Formula & System & Functional & Remark & Result \\
\hline
substrate-free HfO2 film 6 cation layers thick, cut parallel to the (001) plane of the non-polar Pbcn crystal & indexed on a 4.9 × 5.7 × 5.2 Å cell, with 2 H2O taken up on each face per 28 Å² cell & one-shot HSE06 on r2SCAN+rVV10 orbitals and geometries & this method missed its lab check; sensitive to the arrangement of H; the k-mesh can miss a band edge & ionisation energy (from the bulk band edge, mean of both faces) 7.86 eV \\
free-standing TiO2 in the rutile structure (P42/mnm, (100) slab, thickness = 6 cation layers) & 2×2 cell, with 1 × (O replaced by 2 F) on each face per 54 Å² cell & r2SCAN+rVV10 & the same calculation in HSE06 missed its lab check; the k-mesh can miss a band edge & ionisation energy (from the bulk band edge, face with the higher vacuum level) 7.88 eV; ionisation energy (from the bulk band edge, face with the lower vacuum level) 7.85 eV \\
a free-standing (011) film of 8 cation layers cut from monoclinic (P21/c) ZrO2 & at +1.5% biaxial strain, bare & r2SCAN+rVV10 & not checked against measurements; the k-mesh can miss a band edge & ionisation energy (mean of both faces) 6.22 eV; electron affinity (mean of both faces) 2.15 eV; computed band gap (counting any surface states) 4.1 eV \\
slab model of the orthorhombic Pca21 Hf0.5Zr0.5O2 (011) surface (free-standing, 8 cation layers) & polar axis c, Hf and Zr in alternate planes, 1×2 cell, with 3 × (F⁻ added on the positive face and O replaced by F on the negative face) per 75 Å² cell & one-shot HSE06 on r2SCAN+rVV10 orbitals and geometries & this method missed its lab check; the k-mesh can miss a band edge & ionisation energy (from the bulk band edge, polarization's positive face) 7.90 eV; ionisation energy (from the bulk band edge, polarization's negative face) 7.91 eV \\
free-standing (0001) film of 8 cation layers cut from layered hexagonal (P63/mmc) AlN & indexed on a 3.3 × 3.3 × 4.1 Å cell, bare & r2SCAN+rVV10 & not checked against measurements; the k-mesh can miss a band edge & ionisation energy (mean of both faces) 5.39 eV; electron affinity (mean of both faces) 1.54 eV; computed band gap (counting any surface states) 3.8 eV \\
free-standing (100) film of 6 cation layers cut from body-centred tetragonal (P42/mnm) GaN & indexed on a 5.5 × 5.5 × 3.2 Å cell, bare & one-shot HSE06 on r2SCAN+rVV10 orbitals and geometries & not checked against measurements; the k-mesh can miss a band edge & ionisation energy (mean of both faces) 6.39 eV; electron affinity (mean of both faces) 3.29 eV; computed band gap (counting any surface states) 3.1 eV \\